Calculated properties

crystal & space group & case & theory & result & experiment \\
\hline
PbSn$_{3}$O$_{8}$ (lead tin oxide) & Cmmm, no. 65 & - & PBE & cell parameter a 6.899 angstrom; b-axis lattice constant 6.924 angstrom; c-axis lattice parameter 6.580 angstrom; density ρ 7.305 g/cm³; mean NN distance 2.098 angstrom & - \\
spinel CdAl$_{2}$Se$_{4}$ & - & - & PBE & cell parameter a 10.96 angstrom; density ρ 4.873 g/cm³; mean NN distance 2.602 angstrom & a = 10.77 Å (spinel, metastable high-pressure phase), density 5.13 g/cm³ (spinel, metastable high-pressure phase, X-ray density) \\
Si$_{3}$C$_{5}$ & P$\bar{4}$3m, no. 215 & - & WC & lowest q = 0 optical phonon frequency ν$_{opt}$ (minus sign if imaginary) 376.3 cm^-1 & - \\
K2NiF4-type Ca$_{2}$SiO$_{4}$ & - & +2% (110) biaxial strain & PBEsol & E$_{strain}$ 9.233 meV/atom; mean biaxial stress (tension positive) 7.087 GPa & - \\